## Mg substituting for Al at the Σ3 (111)[1-10] symmetric tilt grain boundary in CsCl-type RuAl, 1.62 solute atoms per nm²
r²SCAN results
remark: not checked against measurements
segregation energy from the same sort of site in bulk RuAl (negative if bound) at the most stable site: -1.07 eV